| Crystal | Symmetry | Theory | Remark | Magnetic moment per atom [Bohr magnetons per atom] |
|---|---|---|---|---|
| CoSmGe₂ | No. 63 | r²SCAN | 4f moments left out | 0.00 |
| Zr₉Bi₆Te₁₆ | No. 2 | r2SCAN+rVV10 | - | 0.00 |
| Ti19Ge4N16 | R-3m | r²SCAN | - | 0.00 |
| MnCo₂N₃ | No. 160 | r²SCAN | the magnetic order is undecided | 0.80 |
| Ti₆O₂N | No. 162 | r²SCAN | - | 0.00 |
| AgPd₁₄CsBS₂ | No. 1 | r²SCAN | - | 0.00 |
| ordered Mg₀.₅Zn₀.₅HfAl₄ | No. 119 | r²SCAN | - | 0.00 |
| K4Ga2O3(O2)2 | C2 | r²SCAN | - | 0.00 |
| Re₄Ti₅ | No. 164 | r²SCAN | - | 0.00 |
| RbCuO2 | Cmcm | r²SCAN | - | 0.00 |
| AlNi₃Cr₈ | No. 12 | r²SCAN | - | 0.02 |
| Zn₅I₂O₁₂ | No. 201 | r²SCAN | - | 0.00 |
| BeZn₂₀S₂₀ | No. 1 | r²SCAN | - | 0.00 |
| hexagonal GaTe | No. 194 | r²SCAN | - | 0.00 |
| Al₂Fe₃Mn | No. 65 | r²SCAN | - | 1.71 |
| YScZn2P2O2 | R3m | HSE | - | 0.00 |
| SnTi₄O₁₀ | No. 2 | HSE | - | 0.00 |
| Ga₂SrSi₂O₈ feldspar | - | r²SCAN | - | 0.00 |
| Al₂Ga₂Si₁₁C₁₁O₆ | No. 156 | r2SCAN+rVV10 | - | 0.00 |
| RhSr₃Ba₃Sb₂ | No. 189 | r²SCAN | - | 0.00 |
| ordered Na₀.₅Li₂.₅NbSi₄O₁₂ | No. 1 | r²SCAN | - | 0.00 |
| Pd₁₇Ca₃Sr₄ | No. 215 | r²SCAN | - | 0.00 |
| ScBe₃N₃ | No. 148 | r²SCAN | - | 0.00 |
| SnZnTl₂S₄ | No. 121 | r²SCAN | - | 0.00 |